Calculated properties

With SCAN, we obtain for tetragonal BaFe2Se4 [I4/m, tetragonal] (remark: not the ground state; doubtful: it includes the strain energy of another functional's geometry) a ΔH_f of -0.9 eV atom⁻¹.
Calculations on tetragonal ordered MnAl0.5In0.5 [P4/mmm, tetragonal] with LDA yield an electronic density of states near the Fermi level (within about 0.4 eV) of 0.772 states/eV per atom, a spin polarization near the Fermi level of -34.63 % and a largest local magnetic moment (spin contribution) of 3.279 μ_B.
Calculations on tetragonal Fe2CoGe [P4/mmm, tetragonal] with PET-OMat-S (machine-learned potential) yield a VRH shear modulus G of 51.24 GPa, a Hill-averaged Young's modulus of 138.1 GPa, a c11 of 168.6 GPa, a c12 of 146.1 GPa, a c13 of 124.0 GPa and a c33 of 237.5 GPa.
Calculations on Zn3AsBr2Cl [Pm] with PBEsol yield a bulk modulus B of 23 GPa.
With PBEsol, we obtain for hexagonal TaRhRu [P63/mmc, hexagonal] a lowest Γ-point phonon frequency excluding acoustic modes (imaginary reported as negative) of 71.46 cm^-1.
Calculations on CaTl2SnSe4 [I-42m] with PBEsol yield a lowest Γ-point phonon frequency excluding acoustic modes (imaginary reported as negative) of 24.21 cm^-1.
With rVV10, we obtain for monoclinic AgAuGe2Se2S4 [Cm, monoclinic] an electronic density of states near the Fermi level (within about 0.4 eV) of 0.430 states/eV per atom and a highest Γ-point phonon frequency of the simulation cell of 383.7 cm^-1.
Calculations on orthorhombic Nb5Mo3 [Pmm2, orthorhombic] with HSE06 yield a volume per atom of 17 A^3/atom.
With r2SCAN, we obtain for orthorhombic La2PdCu [Amm2, orthorhombic] a ΔH_f of -0.5 eV atom⁻¹.
With optB88-vdW, we obtain for Mg2Cd3S3Se2 [R3m] (-3% biaxial strain in the (0001) plane) a volume per atom of 25 A^3/atom.
Calculations on Mg2SiO4 [Fd-3m] (-1.5% uniaxial strain along [111]) with r2SCAN yield a lowest Γ-point phonon frequency excluding acoustic modes (imaginary reported as negative) of 214.8 cm^-1, an average lattice thermal conductivity at 300 K of 37.70 W/m-K, a lattice thermal conductivity perpendicular to the c axis at 300 K of 37.50 W/m-K, a c-axis component of the lattice thermal conductivity tensor at 300 K of 38.11 W/m-K and a κ_l,avg (300 K, no isotope scattering) of 39.06 W/m-K. In the lab, unstrained Mg2SiO4 (forsterite, Pnma) shows a thermal conductivity of 3 W/(m K) (ceramic, approximate typical value), a thermal conductivity of 5.15 W/(m K) (295 K) and a thermal conductivity of 3.46 W/(m K) (ceramic).
With r2SCAN, we obtain for monoclinic TlCdFBr2 [P21/m, monoclinic] (remark: doubtful) a directional harmonic mean hole mass ⟨1/m_h*⟩⁻¹ of 1.343 m0.
Calculations on tetragonal MgCu2SiS4 [I-42m, tetragonal] ((001)-plane biaxial strain: +0.75%) with ωB97X yield a calculated E_g^dir of 7.734 eV. Experiment gives unstrained MgCu2SiS4 (orthorhombic, Pmn21) a band gap of 3.2 eV.
Calculations on orthorhombic CdZnSSe [Pmm2, orthorhombic] ((001)-plane biaxial strain: +1.2%) with r2SCAN yield a maximum first-shell bond length around selenium of 2.633 Å and a perpendicular strain ε_⊥ along the (001) normal of -1.526 %.
With r2SCAN, we obtain for orthorhombic La2ZnSi [Pmc21, orthorhombic] a density ρ of 5.782 g cm⁻³, a mean nearest-neighbour distance of 2.873 Å, a unit cell dimension a of 4.191 Å, a b lattice parameter of 5.997 Å, a unit-cell edge length c of 8.484 Å and an average distance from the Zn site to its 2 nearest neighbors of 2.562 Å.
Calculations on Mg3CuAl3Ge2 [P-62m] with r2SCAN yield a density ρ of 3.880 g cm⁻³, a mean nearest-neighbour distance of 2.610 Å, a unit cell dimension a of 6.677 Å, a unit-cell edge length c of 4.020 Å and an average distance from the Cu site to its 9 nearest neighbors of 2.601 Å.